DFT results

a slab model of the monoclinic Hf0.5Zr0.5O2 (011) surface (P21/c, free-standing, 8 cation layers) (layer-by-layer Hf/Zr alternation, 3 O per surface exchanged for F (2 F per O) in a 38 Å² cell) was studied in r²SCAN+rVV10 (remark: not checked against measurements), where its spacing between cation layers 7 and 8 (counted from the face with the higher vacuum level) equals 1.696 Å.
a freestanding HfO2 membrane with (112) faces and 8 cation layers, derived from the tetragonal P42/nmc polymorph (1 adsorbed H2O per face per 36 Å² surface unit cell, indices based on a 3.6 × 3.6 × 5.2 Å unit cell) was studied in r²SCAN+rVV10 (remark: not checked against measurements; it may have no barrier to the lower form; sensitive to the arrangement of H; only metastable), where its spacing between cation layers 7 and 8 (counted from the face with the higher vacuum level) equals 1.653 Å.
a free-standing (111) film of 8 cation layers cut from polar orthorhombic (Pca21) ZrO2 (polar axis c, with 1 × (F⁻ added on the positive face and O replaced by F on the negative face) per 46 Å² cell) was studied in r²SCAN+rVV10 (remark: not checked against measurements), where its spacing between cation layers 7 and 8 (counted from the polarization's positive face) equals 2.955 Å.